First-principles data

compound; symmetry; case; functional; remark; result
Sr2SnO4; Cmce; -3% biaxial strain in the (100) plane, other dimensions held; HSE06; -; lowest optical phonon at the zone centre (negative if imaginary) 28.39 cm⁻¹
Cd2Zn3S4Se; I-4m2; -; PBEsol; -; lowest optical phonon at the zone centre (negative if imaginary) 34.53 cm⁻¹
tetragonal Mo₅TaTi₂; I4/mmm; -; PET-OMat-S (machine-learned potential); -; lowest optical phonon at the zone centre (negative if imaginary) 139.3 cm⁻¹
cubic AlFeMnW; F4̄3m; ε_biax = +2% in the (001) plane; r2SCAN; -; lowest optical phonon at the zone centre (negative if imaginary) 174.7 cm⁻¹
rhombohedral Ba₂LaO₆Ru; R3̄; -; SevenNet-0 (machine-learned potential); not the ground state; lowest optical phonon at the zone centre (negative if imaginary) 20.57 cm⁻¹
LiZn2ScSe4; I-42m; -; HSE06; -; lowest optical phonon at the zone centre (negative if imaginary) 71.64 cm⁻¹
L12 AlPt₃; -; ε_biax = -1.2% in the (001) plane; r2SCAN; -; lowest optical phonon at the zone centre (negative if imaginary) 101.6 cm⁻¹
trigonal Al₂AsIn₂P₃; P3m1; -; GFN1-xTB (tight binding); -; lowest optical phonon at the zone centre (negative if imaginary) 21.32 cm⁻¹
tetragonal GaGeMn; P4/nmm; +0.75% shear, axes [110] and [001]; PET-OMat-S (machine-learned potential); -; lowest optical phonon at the zone centre (negative if imaginary) 84.78 cm⁻¹
ScNbO4; I41/a; -; SevenNet-l3i5 (machine-learned potential); -; lowest optical phonon at the zone centre (negative if imaginary) 72.64 cm⁻¹
orthorhombic Al₃AsP₂; C222; at p = 1.5 GPa; PBEsol; -; "lowest optical phonon at the zone centre (negative if imaginary) 97.54 cm⁻¹; mean lattice thermal conductivity at 300 K 36.56 W/(m K); mean lattice thermal conductivity at 300 K with a single isotope of each element 36.56 W/(m K)"
monoclinic Al₃Ga₂InN₆; Cm; ε_biax = -3% in the (001) plane; PBEsol; -; "lowest optical phonon at the zone centre (negative if imaginary) 133.7 cm⁻¹; mean electronic relative permittivity 5.370; long-wavelength refractive index (mean over directions) 2.317"
rhombohedral Hg₂Mg₃Se₅; R3m; at the lattice parameters of Cd₃Hg₂Se₅; PET-OMAD-S (machine-learned potential); -; lowest optical phonon at the zone centre (negative if imaginary) 17.90 cm⁻¹
orthorhombic Br₃FK₂V; Immm; -; HSE06; not the ground state; lowest optical phonon at the zone centre (negative if imaginary) 49.41 cm⁻¹
A15 IrV₃; -; -; HISS; -; lowest optical phonon at the zone centre (negative if imaginary) 153.3 cm⁻¹
orthorhombic IrPtRuTi; Pmmm; -; MACE-MPA-0 (machine-learned potential); -; lowest optical phonon at the zone centre (negative if imaginary) 106.0 cm⁻¹